- CaMgCu (P-62m): r²SCAN absorption of a small sphere in water (400 to 700 nm) 33 μm²/μm³, absorption of a small sphere in water (700 to 1350 nm) 2.9 μm²/μm³
- Rh₆Zn₅Ga (Cmmm): r²SCAN absorption of a small sphere in water (400 to 700 nm) 19 μm²/μm³, absorption of a small sphere in water (700 to 1350 nm) 8.1 μm²/μm³
- YbNiIn₄ (Cmcm): r²SCAN absorption of a small sphere in water (400 to 700 nm) 13 μm²/μm³, absorption of a small sphere in water (700 to 1350 nm) 4.0 μm²/μm³
- orthorhombic MnCoSi (Pnma): r²SCAN absorption of a small sphere in water (400 to 700 nm) 14 μm²/μm³, absorption of a small sphere in water (700 to 1350 nm) 3.8 μm²/μm³